1. FeCoAl2 (space group P4/mmm): r2SCAN E_form -0.35 eV per atom
2. intermetallic La2Zn7Al (space group P-4m2, #115): r2SCAN E_form -0.41 eV per atom
3. magnesium ruthenium boride (MgRuB) (space group Fddd, #70): r2SCAN (remark: −2.85 eV on another face) Cl adsorption energy (r2SCAN) -1.99 eV
4. intermetallic Ba3Zn4 (space group Cmcm, #63): r2SCAN+rVV10 mean atomic volume 29.9 Å^3/atom
5. cadmium zinc telluride (CdZnTe2) (space group I-42d, #122): an optimally tuned hybrid (PBE-based) tuned SR EXX fraction 34.3 %, mean-square spread of the Wannier orbital chosen for optimal tuning 3.55 Å²
6. intermetallic KAu2Cd4 (space group I4/mmm, #139), neutral V_Cd center, Cd-rich: r2SCAN formation enthalpy 0.20 eV
7. silver zinc gallium selenide (AgZn2GaSe4) (space group I-42m, #121): HSE06 calculated minimum vertical gap between the valence and conduction bands 1.84 eV
8. Li2Mn3O7 (space group P-1): r2SCAN largest local moment 2.43 Bohr magnetons, magnetisation μ_0M 0.00 T, E(lowest non-FM order) − E(FM) -7 meV per magnetic atom
9. tetragonal CsPb2Cl5: r2SCAN+rVV10 crystal density 5.08 g cm⁻³, formation energy with respect to competing phases -20 meV/atom, cohesive energy 3.40 eV per atom
10. Rb2Zn3S4 (space group Ibam): r2SCAN r2SCAN electronic dielectric constant 4.20
11. D022-ScAl3: r2SCAN+rVV10 mean atomic volume 17.5 Å^3/atom
12. yttrium vanadium oxide (Y3VO6) (space group Cmc2_1, #36): r2SCAN+U (remark: the magnetic order is undecided) magnetic moment 0.20 Bohr magnetons per atom
13. CaTiMo(AsO4)3 (space group R3c, #161): r2SCAN+U B_0 111 GPa
14. Bi8Ge7NbTe20 (space group Cm, #8): r2SCAN+rVV10 mean atomic volume 31.2 Å^3/atom
15. intermetallic HfZn (space group Pnma, #62): r2SCAN E_form -0.21 eV per atom
16. titanium zinc nitride (Ti2ZnN) (space group Cmcm, #63), (010) face: r2SCAN+rVV10 specific surface energy 1.99 J/m²